GeNCl (Pca2_1, orthorhombic) by the Bethe-Salpeter equation (on r²SCAN's bands) => lowest singlet exciton binding energy from the Bethe–Salpeter equation 0.620 eV, energy of the first bright exciton relative to the lowest singlet exciton 0.000 meV, total oscillator strength density of the lowest-lying bright exciton 0.19 per nm³, exciton singlet–triplet splitting 291.5 meV
Hg2Zn2S3O12 (P1, triclinic) by the Bethe-Salpeter equation (on r²SCAN's bands) => lowest singlet exciton binding energy from the Bethe–Salpeter equation 1.225 eV, energy of the first bright exciton relative to the lowest singlet exciton 0.000 meV, energy spacing from the lowest singlet exciton (S_1) to the first nondark one 0.000 meV, total oscillator strength density of the lowest-lying bright exciton 0.46 per nm³, lowest bright exciton oscillator strength for optimally polarised light 1.4 per nm³, exciton singlet–triplet splitting 654.8 meV
TiCu2Cs2Se4 (P4_2/mcm, tetragonal) by the Bethe-Salpeter equation (on r²SCAN's bands) => lowest singlet exciton binding energy from the Bethe–Salpeter equation 0.451 eV, energy spacing from the lowest singlet exciton (S_1) to the first nondark one 0.000 meV, exciton singlet–triplet splitting 164.5 meV
Zn2Se4O9 (C2, monoclinic), gap: G0W0 by the Bethe-Salpeter equation (on r²SCAN's bands) => lowest singlet exciton binding energy from the Bethe–Salpeter equation 0.439 eV, energy of the first bright exciton relative to the lowest singlet exciton 0.000 meV, energy spacing from the lowest singlet exciton (S_1) to the first nondark one 0.000 meV, total oscillator strength density of the lowest-lying bright exciton 2.37 per nm³, lowest bright exciton oscillator strength for optimally polarised light 7.1 per nm³, exciton singlet–triplet splitting 1241.0 meV
RbTlCl2 (P4/mmm) by the Bethe-Salpeter equation (on r²SCAN's bands) => lowest singlet exciton binding energy from the Bethe–Salpeter equation 0.400 eV, energy of the first bright exciton relative to the lowest singlet exciton 0.000 meV, exciton singlet–triplet splitting 426.0 meV
NaYO2 (sodium yttrium oxide) (P6_3/mmc, hexagonal), gap: G0W0 by the Bethe-Salpeter equation (on r²SCAN's bands) => lowest singlet exciton binding energy from the Bethe–Salpeter equation 0.559 eV, energy of the first bright exciton relative to the lowest singlet exciton 44 meV, energy spacing from the lowest singlet exciton (S_1) to the first nondark one 44 meV, total oscillator strength density of the lowest-lying bright exciton 8.75 per nm³, lowest bright exciton oscillator strength for optimally polarised light 13.1 per nm³, exciton singlet–triplet splitting 345.0 meV
MgBr2 (P-3m1), gap: HSE06 by the Bethe-Salpeter equation (on r²SCAN's bands) => lowest singlet exciton binding energy from the Bethe–Salpeter equation 0.399 eV, energy of the first bright exciton relative to the lowest singlet exciton 0.000 meV, total oscillator strength density of the lowest-lying bright exciton 1.18 per nm³, lowest bright exciton oscillator strength for optimally polarised light 3.5 per nm³, exciton singlet–triplet splitting 110.3 meV
Pb2BaBr2F4 (I4/mmm, tetragonal) by the Bethe-Salpeter equation (on r²SCAN's bands) => lowest singlet exciton binding energy from the Bethe–Salpeter equation 0.369 eV, exciton singlet–triplet splitting 104.7 meV
LiAlH4 (I41/a), gap: HSE06 by the Bethe-Salpeter equation (on r²SCAN's bands) => lowest singlet exciton binding energy from the Bethe–Salpeter equation 0.567 eV, energy of the first bright exciton relative to the lowest singlet exciton 293 meV, total oscillator strength density of the lowest-lying bright exciton 0.66 per nm³, lowest bright exciton oscillator strength for optimally polarised light 2.0 per nm³, exciton singlet–triplet splitting 173.3 meV
TlKF2 (P4/mmm, tetragonal) by the Bethe-Salpeter equation (on r²SCAN's bands) => lowest singlet exciton binding energy from the Bethe–Salpeter equation 0.580 eV, energy of the first bright exciton relative to the lowest singlet exciton 0.000 meV, total oscillator strength density of the lowest-lying bright exciton 3.61 per nm³
Cu2RbCsSe2 (P2_1/m, monoclinic) by the Bethe-Salpeter equation (on r²SCAN's bands) => lowest singlet exciton binding energy from the Bethe–Salpeter equation 0.635 eV, energy of the first bright exciton relative to the lowest singlet exciton 0.000 meV, energy spacing from the lowest singlet exciton (S_1) to the first nondark one 0.000 meV, total oscillator strength density of the lowest-lying bright exciton 2.52 per nm³, lowest bright exciton oscillator strength for optimally polarised light 7.6 per nm³, exciton singlet–triplet splitting 79.5 meV
ZnMgCl4 (I-4, tetragonal) by the Bethe-Salpeter equation (on r²SCAN's bands) => lowest singlet exciton binding energy from the Bethe–Salpeter equation 1.124 eV, energy of the first bright exciton relative to the lowest singlet exciton 0.000 meV, energy spacing from the lowest singlet exciton (S_1) to the first nondark one 0.000 meV, total oscillator strength density of the lowest-lying bright exciton 2.85 per nm³, lowest bright exciton oscillator strength for optimally polarised light 8.5 per nm³, exciton singlet–triplet splitting 381.3 meV
TiGe2OF6 (C2, monoclinic) by the Bethe-Salpeter equation (on r²SCAN's bands) => lowest singlet exciton binding energy from the Bethe–Salpeter equation 3.068 eV, energy of the first bright exciton relative to the lowest singlet exciton 1845 meV, total oscillator strength density of the lowest-lying bright exciton 0.43 per nm³, exciton singlet–triplet splitting 230.4 meV
Ba2OS (R-3m, rhombohedral) by the Bethe-Salpeter equation (on r²SCAN's bands) => lowest singlet exciton binding energy from the Bethe–Salpeter equation 0.315 eV, energy of the first bright exciton relative to the lowest singlet exciton 4 meV, total oscillator strength density of the lowest-lying bright exciton 0.71 per nm³, exciton singlet–triplet splitting 35.6 meV
Mo2TeO8 (P-3m1, trigonal) by the Bethe-Salpeter equation (on r²SCAN's bands) => lowest singlet exciton binding energy from the Bethe–Salpeter equation 0.695 eV, energy of the first bright exciton relative to the lowest singlet exciton 0.000 meV, total oscillator strength density of the lowest-lying bright exciton 6.71 per nm³, lowest bright exciton oscillator strength for optimally polarised light 10.1 per nm³, exciton singlet–triplet splitting 181.0 meV
Sn2GaRbO6 (C2/m, monoclinic) by the Bethe-Salpeter equation (on r²SCAN's bands) => lowest singlet exciton binding energy from the Bethe–Salpeter equation 0.426 eV, energy of the first bright exciton relative to the lowest singlet exciton 75 meV, energy spacing from the lowest singlet exciton (S_1) to the first nondark one 75 meV
Sc2(CN2)3 (C2/m), gap: HSE06 by the Bethe-Salpeter equation (on r²SCAN's bands) => lowest singlet exciton binding energy from the Bethe–Salpeter equation 0.858 eV, energy of the first bright exciton relative to the lowest singlet exciton 0.000 meV, total oscillator strength density of the lowest-lying bright exciton 1.58 per nm³, lowest bright exciton oscillator strength for optimally polarised light 4.7 per nm³, exciton singlet–triplet splitting 213.2 meV
CsTlF2 (R-3m) by the Bethe-Salpeter equation (on r²SCAN's bands) => lowest singlet exciton binding energy from the Bethe–Salpeter equation 0.914 eV, energy of the first bright exciton relative to the lowest singlet exciton 0.000 meV, total oscillator strength density of the lowest-lying bright exciton 6.15 per nm³, lowest bright exciton oscillator strength for optimally polarised light 9.2 per nm³, exciton singlet–triplet splitting 541.3 meV
Zn2H3(BF4) (C2) by the Bethe-Salpeter equation (on r²SCAN's bands) => lowest singlet exciton binding energy from the Bethe–Salpeter equation 1.333 eV, energy of the first bright exciton relative to the lowest singlet exciton 0.000 meV, energy spacing from the lowest singlet exciton (S_1) to the first nondark one 0.000 meV, total oscillator strength density of the lowest-lying bright exciton 4.73 per nm³, lowest bright exciton oscillator strength for optimally polarised light 14.2 per nm³, exciton singlet–triplet splitting 374.2 meV
ferroelectric LiTaO3 (R3c), gap: G0W0 by the Bethe-Salpeter equation (on r²SCAN's bands) => lowest singlet exciton binding energy from the Bethe–Salpeter equation 0.712 eV, energy of the first bright exciton relative to the lowest singlet exciton 172 meV, energy spacing from the lowest singlet exciton (S_1) to the first nondark one 0.000 meV, total oscillator strength density of the lowest-lying bright exciton 1.52 per nm³, lowest bright exciton oscillator strength for optimally polarised light 2.3 per nm³, exciton singlet–triplet splitting 173.7 meV
K2SO4 (potassium sulfate) (Pnma, orthorhombic), gap: G0W0 by the Bethe-Salpeter equation (on r²SCAN's bands) => lowest singlet exciton binding energy from the Bethe–Salpeter equation 1.335 eV, energy spacing from the lowest singlet exciton (S_1) to the first nondark one 79 meV, exciton singlet–triplet splitting 214.1 meV
In4KCl5 (I-4, tetragonal) by the Bethe-Salpeter equation (on r²SCAN's bands) => lowest singlet exciton binding energy from the Bethe–Salpeter equation 0.330 eV, energy of the first bright exciton relative to the lowest singlet exciton 0.000 meV, energy spacing from the lowest singlet exciton (S_1) to the first nondark one 0.000 meV
SnBr2 (tin(II) bromide) (Pnma, orthorhombic) by the Bethe-Salpeter equation (on r²SCAN's bands) => lowest singlet exciton binding energy from the Bethe–Salpeter equation 0.289 eV, energy spacing from the lowest singlet exciton (S_1) to the first nondark one 0.000 meV, exciton singlet–triplet splitting 143.0 meV
AlLi2O2F (P-3m1, trigonal), gap: G0W0 by the Bethe-Salpeter equation (on r²SCAN's bands) => lowest singlet exciton binding energy from the Bethe–Salpeter equation 0.964 eV, energy of the first bright exciton relative to the lowest singlet exciton 0.000 meV, energy spacing from the lowest singlet exciton (S_1) to the first nondark one 0.000 meV, total oscillator strength density of the lowest-lying bright exciton 8.23 per nm³, lowest bright exciton oscillator strength for optimally polarised light 12.3 per nm³, exciton singlet–triplet splitting 192.3 meV
InYNa2O4 (R-3m, rhombohedral) by the Bethe-Salpeter equation (on r²SCAN's bands) => lowest singlet exciton binding energy from the Bethe–Salpeter equation 0.483 eV, exciton singlet–triplet splitting 82.5 meV
K3Si3B2O10Cl (P1, triclinic), gap: G0W0 by the Bethe-Salpeter equation (on r²SCAN's bands) => lowest singlet exciton binding energy from the Bethe–Salpeter equation 1.044 eV, energy of the first bright exciton relative to the lowest singlet exciton 0.000 meV, energy spacing from the lowest singlet exciton (S_1) to the first nondark one 0.000 meV, total oscillator strength density of the lowest-lying bright exciton 0.59 per nm³, lowest bright exciton oscillator strength for optimally polarised light 1.8 per nm³, exciton singlet–triplet splitting 187.9 meV
HgSeO2F (P-1) by the Bethe-Salpeter equation (on r²SCAN's bands) => lowest singlet exciton binding energy from the Bethe–Salpeter equation 1.295 eV, energy of the first bright exciton relative to the lowest singlet exciton 93 meV, total oscillator strength density of the lowest-lying bright exciton 0.24 per nm³, lowest bright exciton oscillator strength for optimally polarised light 0.7 per nm³, exciton singlet–triplet splitting 644.7 meV
BaNa2O2 (P-3m1, trigonal) by the Bethe-Salpeter equation (on r²SCAN's bands) => lowest singlet exciton binding energy from the Bethe–Salpeter equation 0.543 eV, energy of the first bright exciton relative to the lowest singlet exciton 0.000 meV, energy spacing from the lowest singlet exciton (S_1) to the first nondark one 0.000 meV, total oscillator strength density of the lowest-lying bright exciton 4.26 per nm³, lowest bright exciton oscillator strength for optimally polarised light 6.4 per nm³
TlClO3 (thallium chlorate) (R3m, rhombohedral), gap: G0W0 by the Bethe-Salpeter equation (on r²SCAN's bands) => lowest singlet exciton binding energy from the Bethe–Salpeter equation 1.209 eV, energy of the first bright exciton relative to the lowest singlet exciton 278 meV, energy spacing from the lowest singlet exciton (S_1) to the first nondark one 0.000 meV, total oscillator strength density of the lowest-lying bright exciton 2.79 per nm³, lowest bright exciton oscillator strength for optimally polarised light 8.4 per nm³, exciton singlet–triplet splitting 949.0 meV
AgOCN (silver cyanate) (P2_1/m, monoclinic) by the Bethe-Salpeter equation (on r²SCAN's bands) => lowest singlet exciton binding energy from the Bethe–Salpeter equation 0.791 eV, energy of the first bright exciton relative to the lowest singlet exciton 370 meV, energy spacing from the lowest singlet exciton (S_1) to the first nondark one 370 meV, total oscillator strength density of the lowest-lying bright exciton 0.38 per nm³, lowest bright exciton oscillator strength for optimally polarised light 1.1 per nm³, exciton singlet–triplet splitting 383.7 meV
Sr2SiS3F2 (Pnma, orthorhombic), gap: HSE06 by the Bethe-Salpeter equation (on r²SCAN's bands) => lowest singlet exciton binding energy from the Bethe–Salpeter equation 1.004 eV, energy of the first bright exciton relative to the lowest singlet exciton 428 meV, energy spacing from the lowest singlet exciton (S_1) to the first nondark one 85 meV, total oscillator strength density of the lowest-lying bright exciton 0.54 per nm³, lowest bright exciton oscillator strength for optimally polarised light 1.6 per nm³, exciton singlet–triplet splitting 187.2 meV
delafossite ScAgO2 by the Bethe-Salpeter equation (on r²SCAN's bands) => lowest singlet exciton binding energy from the Bethe–Salpeter equation 0.332 eV, energy of the first bright exciton relative to the lowest singlet exciton 0.000 meV, total oscillator strength density of the lowest-lying bright exciton 9.85 per nm³, exciton singlet–triplet splitting 77.7 meV